Task: estimate the DFT (LDA) result for GaAlB2N4 (Pm).
Answer: effective mass of electrons 0.81 m_0

Q: What does DFT-r2SCAN give for barium titanium nitride (BaTiN2) (P4/nmm) (remark: doubtful)?
A: The effective mass of electrons is 0.31 m_0.

Q: What does TM give for MgZnGe2As4 (I-4)?
A: The effective mass of electrons is 0.06 m_0.

Q: What does DFT-r2SCAN give for InAl5P4As2 (P3m1)?
A: The effective mass of electrons is 0.33 m_0.

Task: estimate the DFT-r2SCAN result for CsPN2 (Fd-3m).
Answer: effective mass of electrons 0.39 m_0

Task: estimate the HSE12+SOC result for barium magnesium selenide (BaMgSe2) (P6_3/mmc) (remark: doubtful).
Answer: effective mass of electrons 0.58 m_0

Task: estimate the DFT-r2SCAN result for lithium strontium silver phosphide (LiSr2AgP2) (P-6m2).
Answer: effective mass of electrons 0.42 m_0

Q: What does DFT-r2SCAN give for Pb3ZnSTe3 (R3m) (remark: doubtful: the gap is so narrow that the bands may be inverted)?
A: The effective mass of electrons is 0.15 m_0.

Task: estimate the DFT-PBEsol result for magnesium cadmium zinc telluride (MgCdZn3Te5) (R3m).
Answer: effective mass of electrons 0.09 m_0

Q: What does TM give for Sn5SSe3Te (R3m) (remark: doubtful: the gap is so narrow that the bands may be inverted)?
A: The effective mass of electrons is 0.13 m_0.

Q: What does DFT-PBEsol give for B5N2P2As (Imm2)?
A: The effective mass of electrons is 0.29 m_0.

Q: What does DFT-r2SCAN give for ZnSiGeO5 (C2/c)?
A: The effective mass of electrons is 0.36 m_0.

Task: estimate the DFT-PBEsol result for AgCuCdSiSe4 (I-4) (remark: doubtful: the gap is so narrow that the bands may be inverted).
Answer: effective mass of electrons 0.05 m_0

Task: estimate the optB86b-vdW result for Rb2H2Te (C2/c).
Answer: effective mass of electrons 1.79 m_0

Task: estimate the DFT (LDA) result for PdO2 (palladium dioxide) (P-3m1) (remark: doubtful: it relaxed to a cell whose proportions differ from the given one's by over 8%).
Answer: effective mass of electrons 0.69 m_0

Task: estimate the DFT-r2SCAN result for CaTa2O6 (calcium metatantalate) (C2/m).
Answer: effective mass of electrons 1.22 m_0

Task: estimate the vdW-DF2 result for K3RbSnGeAs4 (P1).
Answer: effective mass of electrons 0.13 m_0

Task: estimate the vdW-DF2 result for MnHfO3 (R-3) (remark: doubtful).
Answer: effective mass of electrons 3.28 m_0

Task: estimate the HSE03+SOC result for strontium calcium zirconium oxide (SrCaZr2O6) (Imm2).
Answer: effective mass of electrons 0.69 m_0

Q: What does DFT-HSE06 give for tin scandium selenide (SnSc2Se4) (R-3m)?
A: The effective mass of electrons is 1.50 m_0.

Task: estimate the DFT-r2SCAN result for strontium scandium silver sulfide (SrScAgS3) (Cmcm).
Answer: effective mass of electrons 0.88 m_0

Q: What does OFR2 give for francium magnesium zinc iodide (Fr2MgZnI6) (P-3m1)?
A: The effective mass of electrons is 0.62 m_0.

Task: estimate the DFT-PBEsol result for BeZnTe2 (I-42d).
Answer: effective mass of electrons 0.34 m_0

Task: estimate the TM result for zinc mercury oxide (ZnHg2O3) (Cc).
Answer: effective mass of electrons 0.36 m_0